Calculations on orthorhombic Al₃In₂P₂As₃ (Imm2, no. 44) with HSE06 yield an enthalpy of formation of -0.5 eV atom⁻¹.
Calculations on rhombohedral RuFe₂B₃ (R32, no. 155) with RPA@r²SCAN yield an enthalpy of formation of -0.1 eV atom⁻¹.
Calculations on rhombohedral AlCu₂IrSc₄ (R3̄m, no. 166) with HSE06 (remark: doubtful: it includes the strain energy of another functional's geometry) yield an enthalpy of formation of -0.6 eV atom⁻¹.
Calculations on monoclinic Ga₃CuHf₃ (C2/m, no. 12) with r²SCAN+SOC (remark: doubtful: it includes the strain energy of another functional's geometry) yield an enthalpy of formation of -0.5 eV atom⁻¹.
Calculations on Nb4VGe3 (I4/mcm) with r2SCAN yield an enthalpy of formation of -0.5 eV atom⁻¹.
Calculations on tetragonal Ni₃PdCo₃ (I4mm, no. 107) with MACE-MPA-0 (machine-learned potential) yield an enthalpy of formation of 0.0 eV atom⁻¹.
Calculations on Sr2SnO4 (P42/ncm) with HSE06 (remark: doubtful: it includes the strain energy of another functional's geometry) yield an enthalpy of formation of -2.4 eV atom⁻¹.
With HSE06, we obtain for tetragonal Fe₂BaSi₂ (I4/mmm, no. 139) (remark: doubtful: it includes the strain energy of another functional's geometry) an enthalpy of formation of 0.2 eV atom⁻¹.
Calculations on a sheet of Ti2ZrMoSe8 (C2/m) (1 layer) with r²SCAN+rVV10 yield an enthalpy of formation of -1.1 eV atom⁻¹.
Calculations on monoclinic Ta₂Hf₂TeS₃Se₄ (Cm, no. 8) with r²SCAN+D3(BJ) yield an enthalpy of formation of -1.2 eV atom⁻¹.
Calculations on beta-Li3TaO4 (C2/c) with LDA (remark: doubtful: it includes the strain energy of another functional's geometry) yield an enthalpy of formation of -2.8 eV atom⁻¹.
Calculations on orthorhombic Sr₃SeTe₂ (Immm, no. 71) with SevenNet-0 (machine-learned potential) yield an enthalpy of formation of -1.8 eV atom⁻¹.
With r2SCAN, we obtain for CaTcF6 (Fm-3m) an enthalpy of formation of -2.9 eV atom⁻¹.
With r²SCAN+rVV10, we obtain for Ag2WSe4 (I-42m) an enthalpy of formation of -0.2 eV atom⁻¹.
Calculations on cubic In₅MgO₈ (F4̄3m, no. 216) with LDA (remark: doubtful: it includes the strain energy of another functional's geometry) yield an enthalpy of formation of -2.0 eV atom⁻¹.
Calculations on HgZn3S3Se (R3m) with r²SCAN+SOC (remark: doubtful: it includes the strain energy of another functional's geometry) yield an enthalpy of formation of -0.8 eV atom⁻¹.